DFT (PBEsol) gives TiSnS4 [I-4] (remark: doubtful) an average high-frequency dielectric constant of 7.330 and a polarization-averaged long-wavelength refractive index of 2.708.
DFT (PBEsol) predicts that NaGaGeO4 [I-4] has an average high-frequency dielectric constant of 2.928, an average κ_L at 300 K of 3.879 W m⁻¹ K⁻¹, a lattice thermal conductivity perpendicular to the c axis at 300 K of 4.054 W m⁻¹ K⁻¹, a c-axis lattice thermal conductivity at 300 K of 3.527 W m⁻¹ K⁻¹, a mean κ_lat of the monoisotopic crystal at T = 300 K of 3.888 W m⁻¹ K⁻¹ and a polarization-averaged long-wavelength refractive index of 1.711.
r2SCAN+D3(BJ)-ATM predicts that Sr4Sb2O [I4mm] (+2.4% biaxial strain in the (001) plane, other dimensions held) has an average high-frequency dielectric constant of 7.111 and a polarization-averaged long-wavelength refractive index of 2.667.
DFT (PBEsol) gives HfTi2SiC4 [P3m1] (+1.6% biaxial strain in the (0001) plane, other dimensions held) (remark: doubtful) an average high-frequency dielectric constant of 17.53 and a polarization-averaged long-wavelength refractive index of 4.187.
N12 gives NaScBi2O6 [R3] (-1.5% biaxial strain in the (0001) plane) (remark: doubtful) an average high-frequency dielectric constant of 6.138 and a polarization-averaged long-wavelength refractive index of 2.478.
r2SCAN+D3(BJ) predicts that SrMgO2 [I4_1/amd] has an average high-frequency dielectric constant of 3.454, a polarization-averaged long-wavelength refractive index of 1.858 and a birefringence n_∥ − n_⊥ relative to the optic axis of -0.054.
r2SCAN+D4 predicts that MgCdTe2 [Pmc2_1] has an average high-frequency dielectric constant of 5.974 and a polarization-averaged long-wavelength refractive index of 2.444.
r2SCAN meta-GGA predicts that Cs2MgI2Br2 [I4/mmm] has an average high-frequency dielectric constant of 3.059, a polarization-averaged long-wavelength refractive index of 1.749 and a birefringence n_∥ − n_⊥ relative to the optic axis of 0.003.
r2SCAN meta-GGA predicts that Mg2GeSiP4 [I-4] has an average high-frequency dielectric constant of 8.075 and a polarization-averaged long-wavelength refractive index of 2.842.
r2SCAN meta-GGA gives YAgSSe [Cmm2] an average high-frequency dielectric constant of 7.455 and a polarization-averaged long-wavelength refractive index of 2.731.
DFT (PBEsol) gives CsSrF3 [R-3c] an average high-frequency dielectric constant of 2.303, a polarization-averaged long-wavelength refractive index of 1.518 and a birefringence n_∥ − n_⊥ relative to the optic axis of -0.007.
r2SCAN meta-GGA predicts that Cs2GeS3 [C2/m] has an average high-frequency dielectric constant of 3.408 and a polarization-averaged long-wavelength refractive index of 1.846.
r2SCAN meta-GGA gives Ba3SrGe2Se8 [Pm] an average high-frequency dielectric constant of 5.314 and a polarization-averaged long-wavelength refractive index of 2.305.
r2SCAN meta-GGA predicts that Ba3SrGe2Te8 [Pm] (remark: doubtful) has an average high-frequency dielectric constant of 6.960 and a polarization-averaged long-wavelength refractive index of 2.638.
r2SCAN+D3(BJ)-ATM predicts that Be2Zn2TeSe3 [Pm] has an average high-frequency dielectric constant of 6.347 and a polarization-averaged long-wavelength refractive index of 2.519.
DFT (PBEsol) predicts that Cs2SnGeF2Br4 [Pm] has an average high-frequency dielectric constant of 4.039 and a polarization-averaged long-wavelength refractive index of 2.010.